Computed values

r2SCAN gives KRh2As2 (space group I4/mmm) an intraband plasma frequency Ω<sub>p</sub> of 3.4 eV, an rms Fermi velocity of 0.57 ×10⁶ m/s, a total DOS at the Fermi level (both spins) of 0.29 per eV per atom, an electron-phonon coupling strength of 0.25, an electron–phonon transport coupling constant λ<sub>tr</sub> of 0.25 and a λ<sub>tr</sub>-weighted median phonon energy of 16 meV.
r2SCAN predicts that 2H-tungsten diselenide (space group P6<sub>3</sub>/mmc) has a CBM shift per unit temperature at 300 K excluding lattice expansion of -0.17 meV/K, a zero-point shift ΔE<sub>CBM</sub> excluding lattice expansion of -22 meV and a fixed-lattice ΔE<sub>CBM</sub>(300 K) of -58 meV.
r2SCAN+rVV10 gives GaInMgSe<sub>4</sub> (space group I-4) a max. phonon frequency of 311 1/cm, a highest zone-center longitudinal optical phonon frequency of 311 1/cm, a DOS-weighted average phonon frequency ω<sub>av</sub> of 161 1/cm, an equivalent Debye temperature for the first phonon frequency moment of 310 K, a largest phonon band gap of 19 1/cm and a zero-point energy of 30.0 meV per atom.
r2SCAN gives Cu<sub>3</sub>TeS<sub>3</sub>Cl (space group R3m) (calculated at 300 K) a median heat-carrier MFP of 40 nm, a median phonon group velocity (heat-carrying modes) of 2.0 km/s and a κ-weighted median phonon relaxation time of 15 ps.